Computed values

RPBE gives F at the Σ5 symmetric tilt grain boundary on the (310) plane with [001] tilt axis in fcc Ir (A = 0.94 nm² per solute) (remark: only its sign in r2SCAN was checked against measurements; a lower, rearranged form isn't counted) a Rice-Wang change in the work of separation per solute atom (negative if embrittling) (solute left where the cleavage finds it) of -2.34 eV.
GGA-PBEsol gives C solute at the Σ11 (113)/[1-10] symmetrical tilt grain boundary of bcc Mo (A = 0.99 nm² per solute) (remark: only its sign in r2SCAN was checked against measurements) a Rice-Wang change in the work of separation per solute atom (negative if embrittling) (solute at its most stable site on either fracture surface) of 0.73 eV.
r²SCAN gives Rh-site W at the [1-10] symmetric tilt Σ3 (112) grain boundary in CsCl-type RhAl (A = 0.87 nm² per solute) (remark: not checked against measurements) a Rice-Wang change in the work of separation per solute atom (negative if embrittling) (solute at its most stable site on either fracture surface) of 0.82 eV, a change in the work of separation per area (solute at its most stable site on either fracture surface) of 0.15 J/m² and a free-surface segregation energy from a substitutional site in bulk RhAl (negative if bound) (solute at its most stable site on either fracture surface) of 0.30 eV.
r²SCAN gives the Ge-doped (10-11)[1-210] symmetric tilt GB in hcp Ru (A = 0.66 nm² per solute) (remark: only its sign was checked against measurements) a Rice-Wang change in the work of separation per solute atom (negative if embrittling) (solute at its most stable site on either fracture surface) of -1.39 eV and a change in the work of separation per area (solute at its most stable site on either fracture surface) of -0.34 J/m².
r²SCAN predicts that Ta at the Mo/TiN coincidence phase boundary, (110) plane of Mo against the N-terminated (111) plane of TiN (0.98 nm² of interface per solute atom, surface cell ratio 14:13, relative rotation 0.8°, residual TiN strain 0.2% / -2.7%) (remark: this method missed its lab check; an idealized interface, with no sites tried inside the TiN; the fracture surfaces are metastable) has a Rice-Wang change in the work of separation per solute atom (negative if embrittling) (solute on the TiN fracture surface) of -1.30 eV and a change in the work of separation per area (solute on the TiN fracture surface) of -0.21 J/m².
RPBE predicts that C at the Mo(110)/TaN(0001) coincidence interface with Ta-terminated WC-type TaN (1.05 nm² of interface per solute atom, surface cell ratio 15:14, relative rotation 0.4°, residual TaN strain 1.4% / -0.7%) (remark: the same calculation in r2SCAN missed its lab check; an idealized interface, with no sites tried inside the TaN) has a Rice-Wang change in the work of separation per solute atom (negative if embrittling) (solute on the Mo fracture surface) of 0.53 eV.
r²SCAN gives Cl at the Σ9 (111)/(-1-15) asymmetric [1-10] tilt boundary of an fcc Cu bicrystal (A = 1.00 nm² per solute) (remark: only its sign was checked against measurements) a Rice-Wang change in the work of separation per solute atom (negative if embrittling) (solute left where the cleavage finds it) of -2.38 eV and a change in the work of separation per area (solute left where the cleavage finds it) of -0.38 J/m².
RPBE predicts that Sn_Al at the Σ5 (310)[001] STGB of CsCl-type RuAl (A = 0.84 nm² per solute) (remark: not checked against measurements) has a Rice-Wang change in the work of separation per solute atom (negative if embrittling) (solute at its most stable site on either fracture surface) of -1.06 eV.
RPBE gives Co at the Cu(111)/N-terminated wurtzite AlN(000-1) coincidence interface (0.72 nm² of interface per solute atom, surface cell ratio 13:9, relative rotation 13.9°, residual AlN strain -2.2% / -2.2%) (remark: the same calculation in r2SCAN missed its lab check; an idealized interface, with no sites tried inside the AlN; the fracture surfaces are metastable; the conductor would break within itself first) a Rice-Wang change in the work of separation per solute atom (negative if embrittling) (solute on the Cu fracture surface) of 0.09 eV.
RPBE predicts that Cl at the coincidence interface of Rh(111) with O-terminated α-quartz SiO2(0001) (one solute atom per 0.81 nm², matched at 13:4 surface cells, rotated by 13.9°, SiO2 strained by -1.5% and -1.5%) (remark: the same calculation in r2SCAN missed its lab check; an idealized interface, with no sites tried inside the SiO2; a lower, rearranged form isn't counted; the fracture surfaces are metastable; the bare oxygen-rich face may have a lower form) has a Rice-Wang change in the work of separation per solute atom (negative if embrittling) (solute on the Rh fracture surface) of -3.17 eV.
rev-vdW-DF2 gives W at the coincidence interface of Ru(0001) with two sheets of graphene (one solute atom per 0.82 nm², matched at 13:16 surface cells, rotated by 13.9°, graphene strained by -1% and -1%) (remark: the same calculation in r2SCAN missed its lab check; an idealized interface, with no sites tried inside the graphene) a Rice-Wang change in the work of separation per solute atom (negative if embrittling) (solute on the Ru fracture surface) of 0.04 eV.
r²SCAN gives Si at the coincidence interface of Rh(111) with β-Si3N4(0001) (one solute atom per 1.56 nm², matched at 25:3 surface cells, rotated by 30°, Si3N4 strained by 2% and 2%) (remark: this method missed its lab check; an idealized interface, with no sites tried inside the Si3N4; the host has moments that may be an artifact; includes a transfer of charge that parted faces wouldn't have) a Rice-Wang change in the work of separation per solute atom (negative if embrittling) (solute on the Si3N4 fracture surface) of 2.35 eV and a change in the work of separation per area (solute on the Si3N4 fracture surface) of 0.24 J/m².
RPBE gives interstitial H at the Σ5 (310)[001] symmetric tilt grain boundary in fluorite CoSi2 (one solute atom per 0.89 nm²) (remark: not checked against measurements; the host has moments that may be an artifact; the fracture surfaces are metastable) a Rice-Wang change in the work of separation per solute atom (negative if embrittling) (solute left where the cleavage finds it) of -0.56 eV.
GGA-PBEsol predicts that S substituting for Al at the Σ11 (113)[1-10] symmetric tilt grain boundary in L12 Al3Sc (one solute atom per 1.11 nm²) (remark: not checked against measurements) has a Rice-Wang change in the work of separation per solute atom (negative if embrittling) (solute at its most stable site on either fracture surface) of -1.03 eV.
r²SCAN predicts that C at the Cu(111)/Ta-terminated rock-salt TaN(111) coincidence interface (0.72 nm² of interface per solute atom, surface cell ratio 13:9, relative rotation 13.9°, residual TaN strain -2.3% / -2.3%) (remark: this method missed its lab check; an idealized interface, with no sites tried inside the TaN; the partner has distorted; the conductor would break within itself first) has a Rice-Wang change in the work of separation per solute atom (negative if embrittling) (solute on the TaN fracture surface) of -1.38 eV and a change in the work of separation per area (solute on the TaN fracture surface) of -0.31 J/m².
GGA-PBEsol gives S at the Cu/β-Si3N4 coincidence phase boundary, (111) plane of Cu against (0001) plane of β-Si3N4 (0.50 nm² of interface per solute atom, surface cell ratio 9:1, relative rotation 0°, residual Si3N4 strain -0.3% / -0.3%) (remark: the same calculation in r2SCAN missed its lab check; an idealized interface, with no sites tried inside the Si3N4; the conductor would break within itself first; the fracture surfaces are metastable) a Rice-Wang change in the work of separation per solute atom (negative if embrittling) (solute on the Cu fracture surface) of -1.86 eV.